Simulation summary

Zn$_{3}$Ti$_{3}$N (Fd-3m, cubic), point defect C$_\text{N}$, 1 in 4 | PBEsol | substitution energy E$_{sub}$: 2.20 eV
cubic ZrN, point defect C$_\text{N}$, 1 in 16 | LDA (remark: doubtful: it includes the strain energy of another functional's geometry) | substitution energy E$_{sub}$: 2.33 eV
GaAg$_{2}$Li (Fm-3m, cubic), point defect Hg$_\text{Ga}$, 1 in 8 | vdW-DF (remark: doubtful: it includes the strain energy of another functional's geometry) | substitution energy E$_{sub}$: 0.00 eV
Mo3TlTe3 (P63/m), Zn substituting for Tl, 1 in 4 | PBEsol | substitution energy E$_{sub}$: 1.04 eV